Computed values

When alpha-MoGe₂ is calculated with r2SCAN, quasi-harmonic to first order, the α_V/3 at 300 K (r2SCAN) is 7.8 ×10⁻⁶ K⁻¹, the mean linear CTE (300–1000 K, r2SCAN) is 8.3 ×10⁻⁶ K⁻¹, the r2SCAN Grüneisen parameter γ at 300 K is 1.62 and the r2SCAN thermal pressure coefficient at 300 K is 3.93 MPa/K.

We ran r2SCAN+rVV10, quasi-harmonic to first order on BaLa₂O₄ [Fd3̄m] and found that its α_V/3 at 300 K (r2SCAN) is 6.4 ×10⁻⁶ K⁻¹, its mean linear CTE (300–1000 K, r2SCAN) is 7.2 ×10⁻⁶ K⁻¹, its r2SCAN Grüneisen parameter γ at 300 K is 1.02 and its r2SCAN thermal pressure coefficient at 300 K is 1.81 MPa/K.

We ran r2SCAN, quasi-harmonic to first order on GdNiIn₅ [P4/mmm] and found that its α_V/3 at 300 K (r2SCAN) is 16.5 ×10⁻⁶ K⁻¹, its mean linear CTE (300–1000 K, r2SCAN) is 17.0 ×10⁻⁶ K⁻¹, its r2SCAN Grüneisen parameter γ at 300 K is 1.89 and its r2SCAN thermal pressure coefficient at 300 K is 3.42 MPa/K.

We ran r2SCAN, quasi-harmonic to first order on calcite-type InBO₃ [R3̄c] and found that its α_V/3 at 300 K (r2SCAN) is 4.9 ×10⁻⁶ K⁻¹, its mean linear CTE (300–1000 K, r2SCAN) is 6.2 ×10⁻⁶ K⁻¹, its r2SCAN Grüneisen parameter γ at 300 K is 0.96, its r2SCAN thermal pressure coefficient at 300 K is 2.40 MPa/K, its α_a (300 K, r2SCAN) is 1.2 ×10⁻⁶ K⁻¹ and its r2SCAN lattice thermal expansion coefficient (1/b)(db/dT) at 300 K is 1.2 ×10⁻⁶ K⁻¹.

When β-AlF₃ is calculated with r2SCAN, quasi-harmonic to first order, the α_V/3 at 300 K (r2SCAN) is 11.0 ×10⁻⁶ K⁻¹, the mean linear CTE (300–1000 K, r2SCAN) is 13.6 ×10⁻⁶ K⁻¹, the r2SCAN Grüneisen parameter γ at 300 K is 0.66 and the r2SCAN thermal pressure coefficient at 300 K is 1.65 MPa/K.

We ran r2SCAN+rVV10, quasi-harmonic to first order on ZnGa₂SiAs₄ [I4̄2m] and found that its α_V/3 at 300 K (r2SCAN) is 6.2 ×10⁻⁶ K⁻¹, its mean linear CTE (300–1000 K, r2SCAN) is 6.8 ×10⁻⁶ K⁻¹, its r2SCAN Grüneisen parameter γ at 300 K is 0.82 and its r2SCAN thermal pressure coefficient at 300 K is 1.41 MPa/K.

When B19 WIr is calculated with r2SCAN, quasi-harmonic to first order, the α_V/3 at 300 K (r2SCAN) is 5.8 ×10⁻⁶ K⁻¹, the mean linear CTE (300–1000 K, r2SCAN) is 6.0 ×10⁻⁶ K⁻¹, the r2SCAN Grüneisen parameter γ at 300 K is 2.27 and the r2SCAN thermal pressure coefficient at 300 K is 6.14 MPa/K.

When HfTiN₂ [R3̄m] is calculated with r2SCAN+rVV10, quasi-harmonic to first order, the α_V/3 at 300 K (r2SCAN) is 6.7 ×10⁻⁶ K⁻¹, the mean linear CTE (300–1000 K, r2SCAN) is 8.0 ×10⁻⁶ K⁻¹, the r2SCAN Grüneisen parameter γ at 300 K is 1.79 and the r2SCAN thermal pressure coefficient at 300 K is 5.47 MPa/K.